Calculated properties

Within r2SCAN meta-GGA, Nb3VO8 (space group Cm) is found to have a Nb–O nearest-neighbor distance of 1.79 Å and a V–O nearest-neighbor distance of 1.94 Å.

Sc2Mo3O12 (space group Pbcn) was studied in r2SCAN meta-GGA, where its Mo–O nearest-neighbor distance equals 1.76 Å and its Sc–O nearest-neighbor distance equals 2.07 Å.